Simulation summary

| formula | system | theory | remark | integrated IR absorption intensity per cell, polarised along the surface normal [km/mol] |
|---|---|---|---|---|
| α-cristobalite SiO2(101) slab bearing 4.9 single silanols (≡Si-OH) per square nanometer of surface | band of the symmetric N-C stretch of CH2 bonded to C and N (mixed with the Si-N stretch of N bonded to two C and Si; C-C stretch of CH3 bonded to C; one mode per cell) at the reacting site after the step O-H* + SiMe3(NEt2) → O-SiMe2(NEt2)* + CH4, 1.6 nm² supercell | PBEsol | not checked against measurements; the product may have lower forms | 0.5 |